First-principles data

rev-vdW-DF2 predicts that Ta(CH3)Cl on Al-terminated Al3Ta(110) has a shortest bond from adsorbate Ta to surface Ta of 2.72 Å, a nearest-neighbour Ta_ads–Al_surf distance of 2.80 Å, a length of the Ta–C bond in the adsorbed state of 2.17 Å, a maximum C–H bond distance in the adsorbate of 1.11 Å and a length of the Ta–Cl bond in the adsorbed state of 2.34 Å.